Computed values

- Y2Pt6Al, (001) film, about 12 Å thick (on the ordered crystal's own axes), with Au for the outermost Pt: MS1 (remark: doubtful) DOS within ~0.2 eV of EF 0.475 states/eV per atom
- monoclinic Sc₄TiO₄Se₄ [C2/m], (100) surface plane, 6.6 Å thick layer: HSE12s DOS within ~0.2 eV of EF 0.284 states/eV per atom
- tetragonal ZrBi [P4/nmm], (110) surface plane, 11.2 Å thick layer: LDA DOS within ~0.2 eV of EF 0.569 states/eV per atom
- tetragonal ZrAl₂Si [I4/mmm], (100) surface plane, 3.8 Å thick layer: r2SCAN+rVV10 DOS within ~0.2 eV of EF 0.875 states/eV per atom
- hexagonal Ti₃Co₂Al₃ [P6̄2m], (101̄0) surface plane, 5.8 Å thick layer: TM DOS within ~0.2 eV of EF 0.986 states/eV per atom
- Ti4In3, (0001) film, about 12 Å thick ({0001} on the underlying hexagonal axes): HISS DOS within ~0.2 eV of EF 0.498 states/eV per atom
- tetragonal NbIr₂Cu [I4/mmm], (100) surface plane, 3.9 Å thick layer: vdW-DF3-opt1 DOS within ~0.2 eV of EF 1.006 states/eV per atom
- TaNiCu [P-6m2], (11-20) surface, 4.1 Å film: PBEsol DOS within ~0.2 eV of EF 1.044 states/eV per atom